Formula; Case; Method; Remark; Result
pristine Rh(111) slab; "band of the umbrella of CH3 bonded to two Rh (mixed with the antisymmetric deformation of CH3 bonded to two Rh; one mode per cell) at the reacting site after the step AlMe3 → AlMe2* + Me*, 1.0 nm² surface cell"; r²SCAN+rVV10; the product may have lower forms; relative weight of the specified vibration in the band 69 %
gaseous Ru(CO)4(py); name: tetracarbonyl(pyridine)ruthenium; binary-encounter-Bethe (BEB) theory on Hartree-Fock orbitals with an ωB97M-V threshold; not checked against measurements; "8 eV total electron ionisation (EI) cross-section 0.129 Å²; 10 eV total electron ionisation (EI) cross-section 0.761 Å²; 12 eV total electron ionisation (EI) cross-section 1.77 Å²; 15 eV total electron ionisation (EI) cross-section 3.67 Å²; 20 eV total electron ionisation (EI) cross-section 7.85 Å²; 30 eV total electron ionisation (EI) cross-section 16.1 Å²"
zincblende carborundum; substitutional copper impurity at the silicon site, overall spin moment 3 μB when the defect charge is 0, 2 μB when it is -1; DFT (r2SCAN); "the spin is unsure; this method missed its lab check"; "(0/-) acceptor level above the valence band 1.08 eV; (0/-) acceptor level below the conduction band 0.64 eV"
free-standing La₂O₃ (011̄1) thin film of 6 cation layers (hexagonal, P-3m1); orientation referred to a 3.9 Å × 3.9 Å × 6.1 Å cell, in-plane strain εxx = εyy = +2%, uncovered faces; r²SCAN+rVV10; not checked against measurements; "mean metal–ligand bond distance ⟨d⟩ in metal layer 1 numbered from the surface and averaged over the two faces 2.408 Å; mean metal–ligand bond distance ⟨d⟩ in metal layer 2 numbered from the surface and averaged over the two faces 2.446 Å; mean metal–ligand bond distance ⟨d⟩ in metal layer 3 numbered from the surface and averaged over the two faces 2.449 Å"
SnS-type monolayer of SnGeSe₂ (Ge and Se above, Sn and Se below); undistorted form, cell fixed to the polar phase; r²SCAN+rVV10; not checked against measurements; E_tot w.r.t. the polar form 332.49 meV per 4-atom cell
hydroxylated wurtzite ZnO(0001) (5.6 bridging OH/nm²); Cl atom (bonded to Zn of the surface) of reacted SiH2Cl2 (split into ClH2Si (on O) and Cl (on Zn)), surface coverage 0.92 nm⁻²; r²SCAN on r²SCAN+rVV10 geometries; "the slab has an unscreened polarization field; other products may be lower"; "ground-state QTAIM charge of Cl -0.69 e; Bader charge of Cl with the core hole (hole charge included) 0.01 e; Bader electrons gained by the adsorbate upon core-hole creation (overestimates the charge transfer) 0.27"
F/Si(100)-(2×1) (two F per dimer, one on each atom); recoil ejection of SiF from the surface, kick 50° from the outward normal at a random open azimuth to the group SiF as a whole, which has 3 Si-Si bonds to the surface and whose Si lies 1.51 Å below the highest atom, 1.18 nm² cell at 0 K, one trajectory after a recoil of 7.925 eV, the departing fragment being the kicked atoms with any ligands that hung on them, less any that have broken away; r²SCAN molecular dynamics; may be off, as the trajectory didn't conserve energy well; "upward displacement of the departing fragment at t = 226.94 fs 3.52 Å; upward displacement of the departing fragment at t = 282.51 fs 4.01 Å"
C-type yttrium sesquioxide; defect pair of a substitutional aluminum impurity at the yttrium site and a substitutional aluminum impurity at the yttrium site, defect charge +1, S = 1/2, Y positions (6 × O, d_avg = 2.28 Å) and (6 × O, d_avg = 2.28 Å), ~C1 point symmetry; DD-PBE0 on HSE06 geometries; a lower, rearranged state exists; "total spin population on the Al atoms -0.01 electrons; total spin population on the O atoms 1.03 electrons; total spin population on the Y atoms -0.01 electrons"